DFT results

r2SCAN+rVV10 gives a shorted capacitor of polar (Pca21) Hf0.5Zr0.5O2 (001) on Ti-ended TiN(111) and under Ir(111) (8 cation planes thick, ordered alloy, rock-salt TiN and fcc Ir strained to fit the film, abrupt single-domain model, polarization counted from cubic fluorite, polarized toward the top interface, planes counted from the interface that the polarization points away from) (remark: not checked against measurements; the top electrode is strained by up to 6.9%) an out-of-plane polar cation–anion displacement in cation layer 2 of 0.34 Å, an out-of-plane polar cation–anion displacement in cation layer 3 of 0.35 Å, an out-of-plane polar cation–anion displacement in cation layer 4 of 0.36 Å, an out-of-plane polar cation–anion displacement in cation layer 5 of 0.37 Å, an out-of-plane polar cation–anion displacement in cation layer 6 of 0.37 Å and an out-of-plane polar cation–anion displacement in cation layer 7 of 0.38 Å. r2SCAN+rVV10 gives a shorted capacitor of polar (Pca21) Hf0.5Zr0.5O2 (001) between Mo(110) electrodes (8 cation planes thick, ordered alloy, bcc Mo strained to fit the film, abrupt single-domain model, polarization counted from cubic fluorite, with Ti in place of the metal of the electrode's first plane at its top interface, polarized away from the top interface, planes counted from the interface that the polarization points away from) (remark: not checked against measurements) an out-of-plane polar cation–anion displacement in cation layer 2 of 0.30 Å, an out-of-plane polar cation–anion displacement in cation layer 3 of 0.31 Å, an out-of-plane polar cation–anion displacement in cation layer 4 of 0.31 Å, an out-of-plane polar cation–anion displacement in cation layer 5 of 0.31 Å, an out-of-plane polar cation–anion displacement in cation layer 6 of 0.32 Å and an out-of-plane polar cation–anion displacement in cation layer 7 of 0.31 Å.